DFT results

| formula | system | method | Si-F bond distance (bond that forms during the reaction) [angstrom] | Mayer bond order of the Si–F bond formed in the reaction |
|---|---|---|---|---|
| pre-reaction complex of the gas-phase ligand exchange MoF5 + SiH3N(CH3)2 → Mo(N(CH3)2)F4 + SiH3F | doublet | ωB97X-D3(BJ) | 2.71 | 0.05 |